Relaxed structures from a DFT study of atomic Cl adsorbed on Al-terminated NiAl(100)

They can include metastable forms and reference structures, such as a clean host or a free molecule. Learned potentials proposed many of the starting structures, and made any amorphous part.

A slab (Al48ClNi36), relaxed in rev-vdW-DF2 with the first 48 atoms held:
85
Lattice="10.3862 0 0 -3.9947 9.5872 0 0 0 25" pbc="T T F"
Al 1.997 0.4 6
Al 5.992 1.198 6
Al -0.399 1.997 6
Al 3.595 2.796 6
Al 7.59 3.595 6
Al 1.198 4.394 6
Al 5.193 5.193 6
Al -1.198 5.992 6
Al 2.796 6.791 6
Al 6.791 7.59 6
Al 0.399 8.389 6
Al 4.394 9.188 6
Ni 0 0 7.44
Ni 3.995 0.799 7.44
Ni 7.989 1.598 7.44
Ni 1.598 2.397 7.44
Ni 5.593 3.196 7.44
Ni -0.799 3.995 7.44
Ni 3.196 4.794 7.44
Ni 7.19 5.593 7.44
Ni 0.799 6.392 7.44
Ni 4.794 7.19 7.44
Ni -1.598 7.989 7.44
Ni 2.397 8.788 7.44
Al 1.997 0.4 8.881
Al 5.992 1.198 8.881
Al -0.399 1.997 8.881
Al 3.595 2.796 8.881
Al 7.59 3.595 8.881
Al 1.198 4.394 8.881
Al 5.193 5.193 8.881
Al -1.198 5.992 8.881
Al 2.796 6.791 8.881
Al 6.791 7.59 8.881
Al 0.399 8.389 8.881
Al 4.394 9.188 8.881
Ni 0 0 10.321
Ni 3.995 0.799 10.321
Ni 7.989 1.598 10.321
Ni 1.598 2.397 10.321
Ni 5.593 3.196 10.321
Ni -0.799 3.995 10.321
Ni 3.196 4.794 10.321
Ni 7.19 5.593 10.321
Ni 0.799 6.392 10.321
Ni 4.794 7.19 10.321
Ni -1.598 7.989 10.321
Ni 2.397 8.788 10.321
Al 1.997 0.4 11.784
Al 5.985 1.186 11.773
Al -0.394 1.994 11.763
Al 3.594 2.777 11.777
Al 7.59 3.595 11.754
Al 1.2 4.414 11.777
Al 5.188 5.196 11.763
Al -1.19 6.004 11.773
Al 2.797 6.791 11.784
Al 6.808 7.598 11.777
Al 0.399 8.389 11.78
Al 4.376 9.179 11.778
Ni 7.993 1.611 13.222
Ni 5.604 3.203 13.219
Ni -0.809 3.987 13.221
Ni 7.188 5.58 13.218
Ni 10.343 0.003 13.259
Ni 4.003 0.748 13.324
Ni 1.579 2.435 13.259
Ni 3.218 4.756 13.261
Ni 0.789 6.445 13.326
Ni 4.837 7.185 13.261
Ni -1.548 8.001 13.324
Ni 2.343 8.776 13.326
Al 1.949 0.432 14.594
Al 6.019 1.24 14.598
Al -0.417 2.01 14.618
Al 3.608 2.768 14.616
Al 7.589 3.596 14.62
Al 1.187 4.423 14.615
Al 5.215 5.179 14.619
Al -1.226 5.951 14.598
Al 2.844 6.759 14.593
Al 6.822 7.59 14.616
Al 4.363 9.187 14.614
Al 0.397 8.39 14.773
Cl 0.399 8.389 16.952

A slab (Al48ClNi36), relaxed in rev-vdW-DF2 with the first 48 atoms held:
85
Lattice="10.3862 0 0 -3.9947 9.5872 0 0 0 25" pbc="T T F"
Al 1.997 0.4 6
Al 5.992 1.198 6
Al -0.399 1.997 6
Al 3.595 2.796 6
Al 7.59 3.595 6
Al 1.198 4.394 6
Al 5.193 5.193 6
Al -1.198 5.992 6
Al 2.796 6.791 6
Al 6.791 7.59 6
Al 0.399 8.389 6
Al 4.394 9.188 6
Ni 0 0 7.44
Ni 3.995 0.799 7.44
Ni 7.989 1.598 7.44
Ni 1.598 2.397 7.44
Ni 5.593 3.196 7.44
Ni -0.799 3.995 7.44
Ni 3.196 4.794 7.44
Ni 7.19 5.593 7.44
Ni 0.799 6.392 7.44
Ni 4.794 7.19 7.44
Ni -1.598 7.989 7.44
Ni 2.397 8.788 7.44
Al 1.997 0.4 8.881
Al 5.992 1.198 8.881
Al -0.399 1.997 8.881
Al 3.595 2.796 8.881
Al 7.59 3.595 8.881
Al 1.198 4.394 8.881
Al 5.193 5.193 8.881
Al -1.198 5.992 8.881
Al 2.796 6.791 8.881
Al 6.791 7.59 8.881
Al 0.399 8.389 8.881
Al 4.394 9.188 8.881
Ni 0 0 10.321
Ni 3.995 0.799 10.321
Ni 7.989 1.598 10.321
Ni 1.598 2.397 10.321
Ni 5.593 3.196 10.321
Ni -0.799 3.995 10.321
Ni 3.196 4.794 10.321
Ni 7.19 5.593 10.321
Ni 0.799 6.392 10.321
Ni 4.794 7.19 10.321
Ni -1.598 7.989 10.321
Ni 2.397 8.788 10.321
Al 2.006 0.365 11.772
Al 6.004 1.217 11.786
Al -0.393 1.99 11.772
Al 3.63 2.801 11.772
Al 7.584 3.586 11.759
Al 1.208 4.391 11.772
Al 5.184 5.196 11.772
Al -1.192 6.001 11.759
Al 2.761 6.786 11.773
Al 6.785 7.598 11.772
Al 0.387 8.37 11.786
Al 4.385 9.222 11.773
Ni 4.022 0.781 13.24
Ni 1.67 2.349 13.178
Ni -0.823 4.011 13.208
Ni 7.215 5.576 13.207
Ni 4.722 7.238 13.177
Ni 2.37 8.806 13.239
Ni 0 0 13.282
Ni 8.018 1.651 13.34
Ni 5.631 3.242 13.339
Ni 3.196 4.793 13.282
Ni 0.761 6.345 13.34
Ni -1.626 7.937 13.339
Al 2.017 0.386 14.617
Al 5.995 1.203 14.637
Al -0.32 2.024 14.599
Al 3.615 2.783 14.617
Al 1.204 4.31 14.599
Al 5.187 5.277 14.599
Al 2.777 6.804 14.617
Al 6.711 7.563 14.599
Al 0.396 8.384 14.637
Al 4.375 9.201 14.617
Al 7.617 3.636 14.656
Al -1.226 5.952 14.656
Cl -1.998 4.794 16.616
